Simulation summary

[r²SCAN+rVV10] ordered La3BiTe1.5Se0.5 (space group C2/m): field gradient Vzz (Bi) = 3.29 ×10²¹ V/m², field gradient's asymmetry (Bi) = 0.40, quadrupole coupling size (Bi) = 33.6 MHz, highest NQR line (Bi) = 5.53 MHz, field gradient Vzz (Se) = -2.34 ×10²¹ V/m², field gradient's asymmetry (Se) = 0.07
[DFT (r2SCAN)] PdAl4Si (space group I4_1/amd): field gradient Vzz (Pd) = 0.46 ×10²¹ V/m², field gradient's asymmetry (Pd) = 0.00, quadrupole coupling size (Pd) = 7.29 MHz, highest NQR line (Pd) = 2.19 MHz, field gradient Vzz (Al) = -2.40 ×10²¹ V/m², field gradient's asymmetry (Al) = 0.64
[DFT (r2SCAN)] Mg14MnZn (space group Amm2): field gradient Vzz (Mn) = 0.91 ×10²¹ V/m², field gradient's asymmetry (Mn) = 0.47, quadrupole coupling size (Mn) = 7.27 MHz, highest NQR line (Mn) = 2.10 MHz, field gradient Vzz (Zn) = -1.32 ×10²¹ V/m², field gradient's asymmetry (Zn) = 0.38
[r²SCAN+rVV10] Ge2SiSe6 (space group C2/c): field gradient Vzz (Ge) = -2.66 ×10²¹ V/m², field gradient's asymmetry (Ge) = 0.66, quadrupole coupling size (Ge) = 12.6 MHz, highest NQR line (Ge) = 2.03 MHz, field gradient Vzz (Si) = -1.02 ×10²¹ V/m², field gradient's asymmetry (Si) = 0.22
[r²SCAN+rVV10] Mo(O2)F5 (space group Immm): field gradient Vzz (Mo) = 17.4 ×10²¹ V/m², field gradient's asymmetry (Mo) = 0.00, quadrupole coupling size (Mo) = 9.24 MHz, highest NQR line (Mo) = 2.77 MHz, field gradient Vzz (O) = 14.2 ×10²¹ V/m², field gradient's asymmetry (O) = 0.02
[DFT (r2SCAN)] Ba2Pd6AlGe (space group C2/m): field gradient Vzz (Ba) = 3.20 ×10²¹ V/m², field gradient's asymmetry (Ba) = 0.76, quadrupole coupling size (Ba) = 18.3 MHz, highest NQR line (Ba) = 9.97 MHz, field gradient Vzz (Al) = -4.77 ×10²¹ V/m², field gradient's asymmetry (Al) = 0.12
[DFT (r2SCAN)] Nd3Rh4Sn13 (space group Pm-3n): field gradient Vzz (Rh) = 2.03 ×10²¹ V/m², field gradient's asymmetry (Rh) = 0.00
[DFT (r2SCAN)] SrIrIn2Ga2 (space group Pmma): field gradient Vzz (Sr) = 4.18 ×10²¹ V/m², field gradient's asymmetry (Sr) = 0.80, quadrupole coupling size (Sr) = 30.8 MHz, highest NQR line (Sr) = 4.86 MHz, field gradient Vzz (In) = 9.14 ×10²¹ V/m², field gradient's asymmetry (In) = 0.12
[r²SCAN+U] CaMg2VF8 (space group Cmmm): field gradient Vzz (Ca) = 1.51 ×10²¹ V/m², field gradient's asymmetry (Ca) = 0.08, quadrupole coupling size (Ca) = 1.49 MHz, highest NQR line (Ca) = 0.319 MHz, field gradient Vzz (Mg) = 1.26 ×10²¹ V/m², field gradient's asymmetry (Mg) = 0.45
[DFT (r2SCAN)] NbW2Mo3 (space group Cmmm): field gradient Vzz (Nb) = 1.76 ×10²¹ V/m², field gradient's asymmetry (Nb) = 0.03, quadrupole coupling size (Nb) = 13.6 MHz, highest NQR line (Nb) = 2.27 MHz, field gradient Vzz (W) = -1.99 ×10²¹ V/m², field gradient's asymmetry (W) = 0.19
[r²SCAN+rVV10] ZnSnBiSb (space group R3m): field gradient Vzz (Bi) = 79.8 ×10²¹ V/m², field gradient's asymmetry (Bi) = 0.00, quadrupole coupling size (Bi) = 814 MHz, highest NQR line (Bi) = 136 MHz, field gradient Vzz (Sb) = -15.7 ×10²¹ V/m², field gradient's asymmetry (Sb) = 0.00
[DFT (r2SCAN)] Ca8Zn2Al (space group Immm): field gradient Vzz (Zn) = 1.63 ×10²¹ V/m², field gradient's asymmetry (Zn) = 0.22, quadrupole coupling size (Zn) = 4.82 MHz, highest NQR line (Zn) = 1.43 MHz, field gradient Vzz (Al) = -0.60 ×10²¹ V/m², field gradient's asymmetry (Al) = 0.43
[DFT (r2SCAN)] Yb2Pb (space group P63/mmc): field gradient Vzz (Pb) = 4.25 ×10²¹ V/m², field gradient's asymmetry (Pb) = 0.00
[DFT (r2SCAN)] TiPd2Ag (space group P4/mmm): field gradient Vzz (Ti) = 2.75 ×10²¹ V/m², field gradient's asymmetry (Ti) = 0.00, quadrupole coupling size (Ti) = 16.4 MHz, highest NQR line (Ti) = 3.52 MHz, field gradient Vzz (Pd) = -5.04 ×10²¹ V/m², field gradient's asymmetry (Pd) = 0.00
[r²SCAN+rVV10] PbFCl-type EuIF: field gradient Vzz (Eu) = 7.83 ×10²¹ V/m², field gradient's asymmetry (Eu) = 0.00, quadrupole coupling size (Eu) = 171 MHz, highest NQR line (Eu) = 51.3 MHz, field gradient Vzz (I) = -4.63 ×10²¹ V/m², field gradient's asymmetry (I) = 0.00
[r²SCAN+rVV10] C16H13NO3 (space group P-1): field gradient Vzz (N) = -9.07 ×10²¹ V/m², field gradient's asymmetry (N) = 0.17, quadrupole coupling size (N) = 4.48 MHz, highest NQR line (N) = 3.55 MHz
[DFT (r2SCAN)] ordered Hg0.5Zn0.5O (space group I-42d): field gradient Vzz (Zn) = -0.32 ×10²¹ V/m², field gradient's asymmetry (Zn) = 0.00, quadrupole coupling size (Zn) = 0.952 MHz, highest NQR line (Zn) = 0.286 MHz, field gradient Vzz (O) = -1.85 ×10²¹ V/m², field gradient's asymmetry (O) = 0.19
[DFT (r2SCAN)] Y3Rh5B2 (space group P4/mbm): field gradient Vzz (B) = 0.32 ×10²¹ V/m², field gradient's asymmetry (B) = 0.66, quadrupole coupling size (B) = 0.312 MHz, highest NQR line (B) = 0.167 MHz
[DFT (r2SCAN)] Ni2CuZn8 (space group C2/m): field gradient Vzz (Ni) = 1.14 ×10²¹ V/m², field gradient's asymmetry (Ni) = 0.71, quadrupole coupling size (Ni) = 4.48 MHz, highest NQR line (Ni) = 2.42 MHz, field gradient Vzz (Cu) = -1.34 ×10²¹ V/m², field gradient's asymmetry (Cu) = 0.59
[r²SCAN+rVV10] LuSeI (space group Pmmn): field gradient Vzz (Lu) = 1.77 ×10²¹ V/m², field gradient's asymmetry (Lu) = 0.59, quadrupole coupling size (Lu) = 149 MHz, highest NQR line (Lu) = 30.8 MHz, field gradient Vzz (Se) = 2.07 ×10²¹ V/m², field gradient's asymmetry (Se) = 0.40
[DFT (r2SCAN)] Ca2RhAg3 (space group R-3m): field gradient Vzz (Ca) = 0.90 ×10²¹ V/m², field gradient's asymmetry (Ca) = 0.00, quadrupole coupling size (Ca) = 0.888 MHz, highest NQR line (Ca) = 0.190 MHz, field gradient Vzz (Rh) = -8.33 ×10²¹ V/m², field gradient's asymmetry (Rh) = 0.00
[DFT (r2SCAN)] Pd6B (space group Fddd): field gradient Vzz (B) = -0.07 ×10²¹ V/m², field gradient's asymmetry (B) = 0.28, quadrupole coupling size (B) = 0.068 MHz, highest NQR line (B) = 0.034 MHz
[DFT (r2SCAN)] Zr2Bi (space group C2/m): field gradient Vzz (Bi) = 8.58 ×10²¹ V/m², field gradient's asymmetry (Bi) = 0.20, quadrupole coupling size (Bi) = 87.6 MHz, highest NQR line (Bi) = 14.5 MHz
[DFT (r2SCAN)] AgSbO3 (space group Fd-3m): field gradient Vzz (Ag) = 17.3 ×10²¹ V/m², field gradient's asymmetry (Ag) = 0.00, field gradient Vzz (Sb) = -0.83 ×10²¹ V/m², field gradient's asymmetry (Sb) = 0.00, quadrupole coupling size (Sb) = 10.9 MHz, highest NQR line (Sb) = 3.26 MHz
[DFT (r2SCAN)] MgPt9Sn2 (space group P4/mmm): field gradient Vzz (Mg) = -0.07 ×10²¹ V/m², field gradient's asymmetry (Mg) = 0.00, quadrupole coupling size (Mg) = 0.315 MHz, highest NQR line (Mg) = 0.094 MHz, field gradient Vzz (Sn) = 1.12 ×10²¹ V/m², field gradient's asymmetry (Sn) = 0.00
[r²SCAN+rVV10] PbInI3 (space group R-3): field gradient Vzz (I) = -21.6 ×10²¹ V/m², field gradient's asymmetry (I) = 0.36, quadrupole coupling size (I) = 359 MHz, highest NQR line (I) = 105 MHz
[r²SCAN+rVV10] KCaBeCl5 (space group C2/c): field gradient Vzz (K) = 2.31 ×10²¹ V/m², field gradient's asymmetry (K) = 0.87, quadrupole coupling size (K) = 3.37 MHz, highest NQR line (K) = 1.89 MHz, field gradient Vzz (Ca) = -3.54 ×10²¹ V/m², field gradient's asymmetry (Ca) = 0.35
[DFT (r2SCAN)] Nb4Sn2CN (space group P-3m1): field gradient Vzz (Sn) = -25.3 ×10²¹ V/m², field gradient's asymmetry (Sn) = 0.00, field gradient Vzz (C) = 0.10 ×10²¹ V/m², field gradient's asymmetry (C) = 0.00, field gradient Vzz (N) = -0.02 ×10²¹ V/m²
[DFT (r2SCAN)] Rb3Ca2F7 (space group I4/mmm): field gradient Vzz (Ca) = -0.141 ×10²¹ V/m², field gradient's asymmetry (Ca) = 0.00, quadrupole coupling size (Ca) = 0.139 MHz, highest NQR line (Ca) = 0.030 MHz
[r²SCAN+rVV10] LaTe2 (space group P4/nmm): field gradient Vzz (La) = -2.22 ×10²¹ V/m², field gradient's asymmetry (La) = 0.00, quadrupole coupling size (La) = 11.1 MHz, highest NQR line (La) = 2.37 MHz
[DFT (r2SCAN)] Ni5Pt6In (space group P2/m): field gradient Vzz (In) = -4.97 ×10²¹ V/m², field gradient's asymmetry (In) = 0.30, quadrupole coupling size (In) = 92.8 MHz, highest NQR line (In) = 15.4 MHz
[DFT (r2SCAN)] La3ZnSn (space group C2/m): field gradient Vzz (Zn) = 4.32 ×10²¹ V/m², field gradient's asymmetry (Zn) = 0.42, quadrupole coupling size (Zn) = 12.8 MHz, highest NQR line (Zn) = 3.70 MHz, field gradient Vzz (Sn) = 8.78 ×10²¹ V/m², field gradient's asymmetry (Sn) = 0.01